DFT results

Cl-covered Ge(001)-2×1, reaction SiH4(g) + Cl* → H* + SiH3Cl(g) (exchange with a surface group; the two bonds swap partners) at a surface Sn atom next to Ge, slab model with a 2.56 nm² lateral cell by r2SCAN+rVV10 => d(H–Sn) at the TS (bond formed) 1.90 Å, d(Si–Cl) at the TS (bond formed) 2.39 Å, transition-state interatomic distance of the H–Si bond broken in the reaction 1.71 Å, transition-state interatomic distance of the Sn–Cl bond broken in the reaction 2.59 Å, lower bound on the imaginary frequency of the transition state 332 cm⁻¹